DFT results

Formula & System & Method & ¹⁴N NQCC [MHz] & Voronoi spin population of the atom [electrons] \\
\hline
β-Si₃N₄ & nearest-neighbor C_Si–P_Si pair, charge 0, spin 1/2, about C1 symmetry, nucleus: N with 1 P at 1.54 Å and 1 Si at 1.66 Å, 2.51 Å from the atom with the most spin & r2SCAN on HSE06 geometries & 2.12 & 0.026 \\